Computed values

Formula, Case, Method, Remark, Thermodynamic energy threshold E_thr at 0 K [eV]
gas-phase dissociative ionization e⁻ + P(NH2)(NHtBu)2 → P(NH2)(NHtBu) + NHtBu⁺ (rearranged) + 2 e⁻, -, PBE0-D3(BJ)//ωB97X-D3(BJ), not checked against measurements, 8.03
gas-phase dissociative ionization e⁻ + MnCp(CO)(PF3) → Mn(CO)(PF3) + Cp⁺ + 2 e⁻, -, ωB97M-V//ωB97X-D3(BJ), not checked against measurements; a ground state's spin is unsure, 12.28
electron-induced ion-pair dissociation of gaseous ZnCl(NC4H8) into the ZnCl⁻ anion and a rearranged NC4H8⁺ cation, ligand: pyrrolidino, CCSD(T)//ωB97X-D3(BJ), not checked against measurements, 6.15
the gas-phase dissociative ionization e⁻ + SiMe2F(NHSiMe3) → SiMe2F + NHSiMe3⁺ (rearranged) + 2 e⁻, -, CCSD(T)//ωB97X-D3(BJ), not checked against measurements, 10.89
gas-phase dissociative ionization e⁻ + SbH2(NEt2) → SbH(NEt2) + H⁺ + 2 e⁻, -, r²SCAN-D4//ωB97X-D3(BJ), not checked against measurements, 16.12
gas-phase ion-pair formation e⁻ + Sb(NMe2)3 → Sb(NMe2)2⁻ + NMe2⁺ (rearranged) + e⁻, -, B2GP-PLYP-D3(BJ)//ωB97X-D3(BJ), not checked against measurements, 7.05
gas-phase dissociative electron attachment e⁻ + TeH(NEt2) → TeH⁻ + NEt2, -, r²SCAN-D4//ωB97X-D3(BJ), not checked against measurements, -0.59
gas-phase dissociative electron attachment e⁻ + Mo(vtms)(CO)5 → Mo(vtms)(CO)4⁻ + CO, vtms: vinyltrimethylsilane, PBE0-D3(BJ)//ωB97X-D3(BJ), not checked against measurements, -0.30